DFT results

Q: What does LDA give for CrGa4 (C2/m) ((001) in-plane biaxial strain of -2%)?
A: The net magnetic moment μ is 0.0 μB/atom.

Q: What does PBE+U give for CaO9V4 (P4/n)?
A: The net magnetic moment μ is 0.3 μB/atom.

Task: estimate the GGA-PBE result for Co5FePt6 (Cmmm) ((001) in-plane biaxial strain of +3%).
Answer: net magnetic moment μ 1.2 μB/atom

Task: estimate the r²SCAN result for CoF4LiNa (P4122).
Answer: net magnetic moment μ 0.0 μB/atom

Q: What does HSEsol give for InO3V (R32)?
A: The net magnetic moment μ is 0.4 μB/atom.

Task: estimate the PBE+U result for K2O4VZn (Cmc21).
Answer: net magnetic moment μ 0.1 μB/atom

Q: What does GGA-PBEsol give for Mn2Se4Zn (Fd-3m) ((001) in-plane biaxial strain of -1%)?
A: The net magnetic moment μ is 1.0 μB/atom.

Task: estimate the vdW-DF-cx result for AgCo2Cu2 (R3m) (in the AgCu2Al2 lattice).
Answer: net magnetic moment μ 0.7 μB/atom